DFT results

LAK on r²SCAN geometries predicts that 3C-SiC (space group F-43m) with 1.56% of the C atoms replaced by Tl (7.6×10²⁰ cm⁻³) (periodic dopants in charge state q = 0, undoped lattice parameters from r2SCAN, w/o SOC) (remark: not checked against measurements) has a doping-induced shift of the lowest majority-spin CBM sublevel of -0.290 eV, a lowest majority-spin CBM sublevel spectral weight of 31 %, a shift ΔE of the second-lowest CBM-derived majority-spin level upon doping of 0.092 eV and a share of spectral weight in the second-lowest sublevel of the split CBM, majority spin of 65 %.
HISS predicts that the point defect Al_i in alpha-Al2O3 in R-3c (total magnetic moment 0 μB for q = +3 and 1 μB for q = +2) (remark: one charge is never the lowest (negative U); from an extrapolated curve; such values missed their lab check) has a structural relaxation energy of the q = +2 state from the atomic positions of the q = +3 state of 3.34 eV and a mean number of phonons emitted (Huang–Rhys factor) on relaxing in charge state +2 from the charge +3 geometry of 54.
DFT-r2SCAN predicts that an O atom (bonded to 1 In and 3 Zn at 1.93 to 2.22 Å) in amorphous InGaZnO_x (In/Ga/Zn molar ratio 2/1/3) (undefected host, quenched structure no. 5) (remark: such values missed their lab check; a learned potential made the glass) has an electric quadrupole coupling constant C_Q of the O-17 nucleus of -1.64 MHz and an EFG tensor asymmetry of 0.40.
r²SCAN+rVV10 predicts that HfS2 in space group P-3m1 doped to 1.7×10²¹ cm⁻³ with Ta on the Hf sublattice (11.1% of sites) (bulk vdW solid, neutral dopant array, undoped-host lattice parameters from r2SCAN+rVV10, site point group -3m) (remark: not checked against measurements) has an average Ta nearest-neighbor distance of 2.489 angstrom, a displacement Δr of Ta relative to the host lattice site of 0.00 angstrom, a total spin moment per impurity of 0.84 Bohr magnetons and an avg. NN bond length of the replaced host atom (undoped) of 2.539 angstrom.